First-principles data

HSE06 gives a complex of substitutional Si and a C self-interstitial (Si(C)–C(i)) in diamond (C) (charge +1, spin 1/2, about Cs symmetry, nucleus: C with 4 C at 1.51 to 1.55 Å, 2.3 Å from the atom with the most spin, mean of 2 alike) a principal ¹³C hyperfine value (smallest in size) of 26.4 MHz, a principal ¹³C hyperfine value (middle in size) of 27.1 MHz, a principal ¹³C hyperfine value (largest in size) of 40.3 MHz and a core-polarization part of the isotropic ¹³C hyperfine coupling of -3.87 MHz. harmonic transition-state theory on optB88-vdW//rev-vdW-DF2 predicts that the elementary step CH2CCH2* + * → CH2CCH* + H* on Co(0001) (remark: the same calculation in rev-vdW-DF2 missed its lab check on barriers; the saddle is mainly another motion than the bond's breaking) has a log10 of the backward rate constant in s⁻¹ (300 °C, per site at unit coverages) of 4.2 and a log10 of the reaction probability per collision from the gas (300 °C) of 0.0. r2SCAN ΔSCF predicts that a Be atom occupying a Si lattice site (Be(Si)) in 4H-SiC (P6_3mc) (4H polytype, charge -2, on the Si site with 4 C at 1.89 to 1.90 Å, atom: C with 3 Si at 1.83 to 1.84 Å and 1 Be at 1.90 Å, 1.9 Å from the defect) (remark: such values missed their lab check) has a core-level C 1s binding-energy shift (relative to the same site in the perfect crystal) of -1.76 eV, a core-level C 1s binding-energy shift (relative to the mean over C's sites in the perfect crystal) of -1.73 eV, an initial-state part of the C 1s shift (relative to the same site in the perfect crystal) of -1.75 eV and a final-state (screening) part of the C 1s shift (relative to the same site in the perfect crystal) of -0.01 eV. r2SCAN+rVV10 predicts that restructured clean β-Ga2O3(010) after a surface uptake of 10.2 HCl nm⁻² (A = 1.37 nm² per surface cell) (remark: a rebuilt layer, which a real surface needn't reach) has a mean Bader charge (added H bonded to 1 O) of 0.62 e and a mean H-O bond length (added H bonded to 1 O) of 0.983 Å. harmonic transition-state theory on rev-vdW-DF2 gives the reaction Si2H6* → SiH3SiH2* + H* on Si-terminated tetragonal MoSi2(112) precovered with 4.0 PF3 per nm² (1.24 nm² cell) (remark: this method missed its lab check on clean surfaces' barriers; the layer has a lower arrangement that the search missed; the surface itself rearranges; counts from the reactant's rearranged layer; the top may be too high, as its layer is in a higher form than the reactant's; the search may have missed a lower arrangement of the layer) a log10 of the reaction probability per collision from the gas (300 °C, if the layer doesn't block it) of -3.7. r2SCAN+rVV10 predicts that the reaction Ta-N + HBr → Ta-Br + H-N of one molecule with one Ta-N bond in vitreous Ta3N5 (in the reaction product formed at one typical 2.18 Å bond, where the attacked Ta had 6 N ligands and the departing N bound 3 Ta at 92° and 95° to that bond) (remark: a learned potential made the glass; other bonds change too; the molecule falls apart with no barrier; the attacked bond doesn't fully break) has a Bader charge of the attacked Ta of 2.51 e, a Bader charge of the leaving N of -1.47 e, a Bader charge of the molecule's Br of -0.59 e and a Bader charge of the transferred H of 0.42 e. RPBE//rev-vdW-DF2 predicts that SiBr2CH3* dissociation to CH3* + SiBr2* on Mo5Si3(110)-Si has an activation barrier from the adsorbed reactant of 1.06 eV. HSE06 on r2SCAN geometries predicts that an O atom (bonded to 1 In, 1 Ga and 2 Zn; 3.71 Å from the defect) at interstitial H (charge +1; as a hydroxyl; nearest metals Zn at 2.4 Å, Zn at 2.5 Å, In at 2.5 Å, Ga at 2.7 Å and In at 2.7 Å) in amorphous multicomponent oxide with In, Ga and Zn cations in a mole ratio of 2:1:3 (remark: such values missed their lab check; a learned potential made the glass; includes a lasting rearrangement of the glass; the sign means little, as η is near 1) has a quadrupole coupling C_Q of ¹⁷O of -3.42 MHz. B3LYP-D4/C-PCM gives Ge-Ge bond cleavage by HF in the germanium cluster model Ge(OH)F2-GeH3 in water (explicit solvation by 3 further H2O, 1 mol dm⁻³ etchant, by an associative mechanism) (remark: this method missed its lab check; ωB97M-V's barriers for Ge and SiGe are far above those from measured etch rates) a Gibbs energy rise at 25 °C (between the two points that set ωB97M-V's barrier) of 208.8 kJ/mol. HSE06 on r2SCAN geometries gives an O atom (bonded to 1 In, 1 Ga and 1 Zn; to 1 In, 1 Ga and 2 Zn without the defect; 3.99 Å from the defect) at an O vacancy (charge +2; the missing O was bonded to 2 Ga and 1 Zn; nearest metals Zn at 2.0 Å, Ga at 2.3 Å, Ga at 2.6 Å, In at 3.0 Å and Ga at 3.7 Å) in amorphous multicomponent oxide with In, Ga and Zn cations in a mole ratio of 1:4:1 (remark: such values missed their lab check; a learned potential made the glass; includes a lasting rearrangement of the glass) a quadrupole coupling C_Q of ¹⁷O of 5.39 MHz. TASK on r2SCAN geometries predicts that beryllium-doped InAlP2 (P-4m2) containing 3.4×10²⁰ cm⁻³ of substitutional Be_Al (3.12% of that sublattice) (atomically ordered alloy, neutral dopants on a regular lattice, r2SCAN cell of the dopant-free crystal, SOC off) (remark: not checked against measurements) has a Fermi level below the valence band edge of 0.153 eV and a Fermi level below the conduction band edge of 2.709 eV. r2SCAN ΔSCF on r2SCAN+rVV10 geometries gives an N atom (bonded to 2 C and Si, and to Al of the surface; N-C 1.49 Å, N-Si 1.79 Å, N-surface Al 2.22 Å) of intact adsorbed SiMe2(NMe2)2 on a-Al2O3 with F coverage of 7.2 nm⁻² (at a coverage of 0.90/nm²) (remark: its lab check passed, but had no case like this; one small patch, and a learned potential made the glass; the surface is metastable, as it has a lower form) a core-level N 1s binding energy (from the vacuum level of the adsorbate-free surface, calibrated to one measured line) of 406.28 eV. harmonic transition-state theory on RPBE//rev-vdW-DF2 gives the reaction WOCl4* → WOCl3* + Cl* on Si-terminated tetragonal WSi2(112) precovered with 7.2 H per nm² (1.24 nm² cell) (remark: the layer rearranges into a higher form than its reference, and a lower one may exist; DFT didn't follow the whole path; may be too fast, as any rise to the separated fragments isn't counted; the reactant is unbound in this method, so this means little) a log10 of the forward rate constant in s⁻¹ (200 °C) of 8.1, a log10 of the forward rate constant in s⁻¹ (300 °C) of 9.0 and a log10 of the forward rate constant in s⁻¹ (400 °C) of 9.6. PBEsol on r2SCAN geometries predicts that interstitially incorporated In in amorphous Ti38B25N37 (relaxation started from the biggest holes in the network, averaged over sites) (remark: not checked against measurements; a learned potential made the glass) has a solution energy (against bulk In) of 1.61 eV. PBEsol on HSE06 geometries predicts that a complex of an Al atom occupying a Ga lattice site and a Li atom occupying a Ga lattice site (Al(Ga)–Li(Ga)) in wurtzite GaN (P6_3mc) (charge -1, spin 1/2, about C1 symmetry, nucleus: Ga with 4 N at 1.93 to 1.97 Å, 1.94 Å from the atom with the most spin) (remark: the isotropic part lacks core polarization) has an isotropic ⁶⁹Ga hyperfine coupling a of -68.0 MHz and an axial ⁶⁹Ga hyperfine coupling b (A∥ = a + 2b) of -1.09 MHz. HSE06 on r2SCAN geometries gives vanadium-doped germanium (Fd-3m) with a substitutional dopant concentration of 6.8×10²⁰ cm⁻³ (1.56 at.%) (regularly spaced neutral dopants, constrained to the pristine r2SCAN cell, no SO coupling, CBM assigned to the L point) (remark: not checked against measurements) a shift on doping of the lowest level into which the conduction band edge splits (minority spin) of -0.005 eV, a spectral weight of the lowest level into which the conduction band edge splits (minority spin) of 8 %, a shift on doping of the second-lowest level into which the conduction band edge splits (minority spin) of 0.060 eV, a spectral weight of the second-lowest level into which the conduction band edge splits (minority spin) of 71 %, a shift on doping of the third-lowest level into which the conduction band edge splits (minority spin) of 0.340 eV and a spectral weight of the third-lowest level into which the conduction band edge splits (minority spin) of 10 %.